1. gaseous CuCp(OH2), name: aqua(cyclopentadienyl)copper: binary-encounter-Bethe (BEB) theory on G0W0 levels//ωB97X-D3(BJ) (remark: not checked against measurements) k_ion (Maxwellian electrons, kBT = 2 eV) 1.2e-15 m³/s, k_ion (Maxwellian electrons, kBT = 3 eV) 6.5e-15 m³/s, k_ion (Maxwellian electrons, kBT = 5 eV) 3.2e-14 m³/s, k_ion (Maxwellian electrons, kBT = 10 eV) 1.4e-13 m³/s
2. the reaction AlBrCl* → AlBr* + Cl* on Al-terminated D023-ZrAl3(110): optB88-vdW//rev-vdW-DF2 (remark: the same calculation in rev-vdW-DF2 missed its lab check) reaction barrier measured from the adsorbed reactant 0.28 eV
3. monoclinic zirconia, nitrogen on the oxygen site (NO), on the O site with 3 Zr neighbours at a mean 2.09 Å, net spin 1 μB at charge +2 and 0 μB at charge +1, in a metastable form at charge +1: r²SCAN (remark: it has rearranged away from the named sites; one charge is never the lowest (negative U); the host also self-traps holes; such barriers missed their lab check, and real ones can be far lower) ΔEb for hole capture, q = +1 (classical, from potential energy curves along the configuration coordinate) 0.01 eV, Eb (Marcus), hole capture, q = +1 0.00 eV
4. gaseous Ca2(C9H21N2O)2(hmds)2 (C9H21N2O has SMILES CCC([O-])(CN(C)C)CN(C)C), from the crystal with space group Pbca, 4 formula units per primitive cell, hypothetical packing copied from the Sr analogue: rev-vdW-DF2 electric dipole moment 0.00 D, ⟨Ca–N⟩ 2.553 Å, ⟨Ca–O⟩ 2.255 Å, mean ligand-bridged Ca–Ca distance 3.629 Å
5. Ag diffusion along the Σ3 (112)[1-10] symmetric tilt grain boundary in fcc Rh: r²SCAN (remark: this method missed its lab check) E(substitutional Ag) − E(most stable Ag state there) 0.00 eV, energy of the Ag–vacancy complex on Rh sites above the most stable Ag configuration there 1.19 eV, energy of interstitial or interstitialcy Ag above the most favourable Ag configuration there 2.73 eV
6. amorphous ternary oxide containing indium and zinc in a mole ratio of 2 to 1, 24 Zn atoms, defect-free, quenched sample 8: r²SCAN (remark: not checked against measurements; a learned potential made the glass) standard deviation of per-atom Zn 1s binding-energy shifts in the initial-state approximation 0.31 eV, minimum initial-state ΔBE(Zn 1s) referenced to the average BE -0.57 eV, max. initial-state Zn 1s BE shift (vs. the mean of these Zn atoms) 0.63 eV
7. reaction HfH(NH2)(Cp)* → Hf(NH2)(Cp)* + H* on Hf/N-terminated HfN(100): optB88-vdW//rev-vdW-DF2 (remark: this method puts whole depositions too far uphill) reaction energy with each species adsorbed separately 0.54 eV
8. MoOCl3(ads) on Al-precovered Mo(110) with an Al areal density of 14.3 × 10^14 cm⁻², 1.12 nm² cell: rev-vdW-DF2 (remark: this method missed its lab check on clean surfaces; it may split as it lands) adsorbate binding energy (negative = attractive) -3.48 eV
9. amorphous ternary oxide containing indium and gallium in a mole ratio of 1 to 2, Ga atom (bonded to 4 O at 1.83 to 1.88 Å), defect-free, quenched sample 7: HSE06 on r2SCAN geometries (remark: such values missed their lab check; a learned potential made the glass) ⁷¹Ga quadrupolar coupling constant C_Q 23.9 MHz
10. baddeleyite-type hafnium oxide, magnesium–scandium complex (MgHf–ScHf), charge 0, spin 1/2, about C1 symmetry, nucleus: Mg with 7 O at 2.00 to 2.44 Å, part of the defect, 2.44 Å from the atom with the most spin: r2SCAN on HSE06 geometries (remark: the sign means little, as η is near 1) magnesium-25 quadrupole coupling constant eQV_zz/h 3.52 MHz
11. a-SiO2 with a low mass density, reaction Si-O + H2 → Si-H + H-O of one molecule with one Si-O bond, at one 1.62 Å bond picked for a low transition state, with the attacked Si bonded to 4 O, and the leaving O to 2 Si at an angle of 129° to the bond: r2SCAN on r2SCAN+rVV10 geometries (remark: barely checked against measurements; the glass is a bond-switching model; probably about 0.2 eV too low, to judge by coupled cluster on molecules) TS energy (relative to the isolated molecule and bare glass) 2.14 eV, activation energy relative to the molecule's lowest-energy state next to the bond 2.17 eV
12. H–Ge(111) (one H on each surface Ge), ordered monolayer of the alkyne C14H26 (Ge-H* + R-C≡CH → Ge-CH=CHR*, R = dodecyl), 4.81 molecules per nm², 2 per cell: rev-vdW-DF2 (remark: this kind of calculation missed its lab check; such tilts were far too large) average angle between the molecular tails and the surface normal 35.5 deg
13. BaTiO3 (perovskite, 8 f.u. cell, 2 Bi in place of Ba, 2 Sc in place of Ti), one quasi-random cell, stress-free, space group Cm, pseudocubic axes a ≤ b ≤ c: GGA-PBEsol (remark: not checked against measurements; includes local shifts around the defects) average Ti polar off-centering along a 0.042 Å, mean Ti polar displacement along the b axis 0.042 Å, average c-axis polar displacement of titanium atoms 0.244 Å
14. reconstructed F-terminated a-Al2O3 surface, one impact of a neutral 25 eV Ar atom, incident along the normal, aimed at a point 0.1 Å from the highest atom, which is F, on a line that passes 0.07 Å from F 1.3 Å above the top and 0.98 Å from Al at the top, slab at 0 K: r2SCAN molecular dynamics (remark: not checked against measurements; one trajectory, not a mean; a learned potential made the glass) outgoing kinetic energy of the scattered argon projectile 1.26 eV, reflected Ar energy as a percentage of its incident energy 5.0 %, polar exit angle θf of scattered Ar, measured from the normal 20 deg, angle between the incident and final velocities of the scattered Ar 160 deg
15. zinc-blende GaP [F-43m], Ga on P's site, charge -1, spin 1/2, about Cs symmetry, nucleus: P with 4 Ga at 2.35 to 2.37 Å, 3.97 Å from the atom with the most spin: r2SCAN on HSE06 geometries ∫(ρ↑ − ρ↓) dV over the atom's Voronoi cell 0.034 electrons
16. single Ag adatom at a triangular-microfacet step edge (B step) on the (0001) face of Os: transition-state theory on PBEsol with r2SCAN+rVV10's prefactor (remark: the same calculation in r2SCAN+rVV10 missed its lab check on barriers; only a scale, as the barrier is under 3 kT) terrace hopping rate per path at 250 °C 1.4e+11 s⁻¹, terrace hopping rate per path at 400 °C 2.3e+11 s⁻¹
17. amorphous ternary oxide containing gallium and zinc in a mole ratio of 2 to 1, Ga atom (bonded to 5 O at 1.85 to 2.11 Å), defect-free, quenched sample 5: r²SCAN (remark: such values missed their lab check; a learned potential made the glass) ⁷¹Ga quadrupolar coupling constant C_Q -20.9 MHz, quadrupolar asymmetry 0.42
18. lone Co adatom at a square-microfaceted A step on Re(0001): RPBE (remark: functionals disagree on its spin) adsorption energy difference between the foot of the step and the terrace (step minus terrace, negative if the step is favored) -0.823 eV
19. exit-channel complex of the gas-phase RuCl2(CO)3 + CH3 → RuCl(CO)3 + CH3Cl abstraction, doublet: r2SCAN-D4//ωB97X-D3(BJ) (remark: not checked against measurements) relative enthalpy ΔH at 298 K (isolated reactants taken as zero) -70.8 kJ mol⁻¹
20. V2AlC [P63/mmc], Ti migration by the vacancy mechanism, on Al's site, paired with a vacancy of Al: RPBE on r2SCAN geometries (remark: not checked against measurements) Eb(solute–vacancy), with Eb > 0 for attraction -0.02 eV
21. α-quartz germanium dioxide [P3121, no. 152], boron on the germanium site (BGe), net spin 1 μB at charge 0 and 0 μB at charge -1: DD-r2SCAN acceptor level (-/0) above Ev 3.49 eV, acceptor level (-/0) below Ec 4.34 eV
22. conversion of adsorbed CH3NCH and adsorbed oxygen into adsorbed CH3NC and adsorbed OH on Ni(111): RPBE//rev-vdW-DF2 activation energy Ea (reference: reactants adsorbed separately) 1.29 eV
23. InAl3P4 [P-43m, no. 215], carbon interstitial (C_i), an ordered alloy: HSE (remark: a lower state may be missing; a charge may not be stable; this method missed its lab check) highest stable charge state 2 e, lower limit of the stable charge states -2 e
24. RhSi (rhodium silicide) [Pnma, no. 62], lithium on the rhodium site (LiRh): r²SCAN net Bader charge of lithium 0.83 e, μ(Li) 0 μ_B, V_rel 0.6 Å³, d_min(Li-Si) 2.43 Å, d_min(Li-Rh) 2.76 Å